Calculated properties

Task: estimate the vdW-DF result for Zn3CdSe4 (space group Cm) (remark: doubtful: it includes the strain energy of another functional's geometry).
Answer: E_f -0.71 eV per atom

Task: estimate the r2SCAN result for HfTi4MoSi4 (space group P4/m).
Answer: E_f -0.77 eV per atom

Q: What does rev-vdW-DF2 give for Sb2SSeTe (space group C2/m)?
A: The E_f is -0.26 eV per atom.

Task: estimate the optB88-vdW result for PdTe (space group Fm-3m).
Answer: E_f -0.19 eV per atom
Measurements on PdTe (P63/mmc) find a formation enthalpy of -39 kJ/mol (298 K).

Task: estimate the PET-OMat-S+D3(BJ) (machine-learned potential) result for InAlCl6 (space group C2).
Answer: E_f -1.61 eV per atom

Q: What does HSE06 give for Mg2ZrSnO6 (space group R3)?
A: The E_f is -2.73 eV per atom.

Q: What does AM05 give for PdPt4Ni3 (space group I4/mmm) (remark: doubtful: it includes the strain energy of another functional's geometry)?
A: The E_f is -0.06 eV per atom.

Task: estimate the MACE-MPA-0 (machine-learned potential) result for Sr3Sc2HfO9 (space group P-3m1).
Answer: E_f -3.12 eV per atom